r²SCAN predicts that Hf12Ga3SiC8 (C2/m) (middle pair) has a d_min(Si–Si) of 6.016 angstrom. r²SCAN predicts that Zn4Ge4SiAs7 (P1) (close pair) has a d_min(Si–Si) of 3.797 angstrom.